{"formula": "sulfur–platinum neutral-atom pair in isolation", "case": "pair potential normalized to the Coulomb repulsion of the bare nuclei, lowest electronic state obtained", "xc": "scalar-relativistic r²SCAN", "remark": "not checked against measurements; lacks spin-orbit coupling, which matters here", "Coulomb screening factor for atoms 1 Å apart": 0.00707, "Coulomb screening factor for atoms 1.1 Å apart": 0.00469, "Coulomb screening factor for atoms 1.2 Å apart": 0.00305, "Coulomb screening factor for atoms 1.3 Å apart": 0.00190, "Coulomb screening factor for atoms 1.4 Å apart": 0.00109, "Coulomb screening factor for atoms 1.5 Å apart": 0.000507}
{"formula": "xenon–rhenium neutral-atom pair in isolation", "case": "pair potential normalized to the Coulomb repulsion of the bare nuclei, lowest electronic state obtained", "xc": "scalar-relativistic r²SCAN", "remark": "not checked against measurements", "Coulomb screening factor for atoms 0.4 Å apart": 0.0591, "Coulomb screening factor for atoms 0.45 Å apart": 0.0461, "Coulomb screening factor for atoms 0.5 Å apart": 0.0368, "Coulomb screening factor for atoms 0.6 Å apart": 0.0244, "Coulomb screening factor for atoms 0.7 Å apart": 0.0164, "Coulomb screening factor for atoms 0.8 Å apart": 0.0112}